First-principles data

| Compound | Space group | Case | Theory | Remark | Result |
|---|---|---|---|---|---|
| K2Hg7 | P-3m1, No. 164 | structure optimized with r2SCAN | hybrid DFT (HSE06) | - | ballistic conductance per unit area across the (0001) plane 0.298 ×10¹⁵ S/m²; ballistic conductance per unit area across the (10-10) plane 0.323 ×10¹⁵ S/m²; ballistic conductance per unit area across the (11-20) plane 0.332 ×10¹⁵ S/m²; ballistic conductance per unit area across the (10-11) plane 0.334 ×10¹⁵ S/m² |
| TaBr5 | Pnma, No. 62 | - | RPBE//rev-vdW-DF2 | on a k-mesh that can miss the band edges | calculated E_g 2.0 eV |
| RuOF3 adsorbate on Ru(0001) | - | - | detailed balance with unit sticking on rev-vdW-DF2 | this method missed its lab check on binding energies | desorption rate constant at 200 °C, log10(k/s⁻¹) -28.7; desorption rate constant at 300 °C, log10(k/s⁻¹) -20.5; desorption rate constant at 400 °C, log10(k/s⁻¹) -14.7 |
| CH2NC* + O* → CHNC* + OH* on Co(0001) | - | - | rev-vdW-DF2 | - | TS C···H distance (bond cleavage) 1.49 Å; transition-state H–O distance for the bond being formed 1.25 Å; rigid-slab imaginary frequency at the first-order saddle point, given as a positive number 1553 cm⁻¹; net atomic Bader charges summed over the adsorbate in the transition state -1.55 e; zero-point energy correction to the forward activation energy -0.18 eV |
| Cu (111), bare | - | reaction MoCp2H2 → MoH2(C5H5)* + C5H5* (MoCp2H2 = bis(cyclopentadienyl)dihydridomolybdenum), 0.88 nm² periodic slab, gas held at 10 Pa | transition-state theory on optB88-vdW//r²SCAN+rVV10 | r2SCAN+rVV10 missed its lab check on sticking probabilities; a higher saddle may lie on the way; the saddle covers only part of the step; with estimated vibrations | log10 of the first-order rate constant for reaction of the adsorbed species, in s⁻¹, at 250 °C 2.3 |
| elementary step NH3* + Cl* → NH2* + HCl* on Co/Si-terminated CoSi2(110) | - | - | r²SCAN+rVV10//rev-vdW-DF2 | the same calculation in rev-vdW-DF2 missed its lab check | E_act vs. separately adsorbed reactants 1.34 eV |
| monoclinic HfO2 | - | C in an interstitial position, μ_tot(q = +4) = 0 μB, μ_tot(q = +3) = 1 μB, q = +4 in a metastable atomic configuration | hybrid DFT (HSE06) | one charge is never the lowest (negative U); other motions may carry the capture; such barriers missed their lab check, and real ones can be far lower | non-radiative electron-capture barrier by Marcus theory, starting from charge state +4 0.13 eV |
| nitrogen diffusion from below toward the Ir(111) surface | - | subsurface (up to 2.15 Å deep) → surface, most stable site of each, for the weakest-bound N at 5.2 atoms/nm² (3/cell), others still adsorbed | RPBE on rescaled rev-vdW-DF2 geometries | not checked against measurements | overall activation barrier E_a (not ZPE-corrected) 0.43 eV |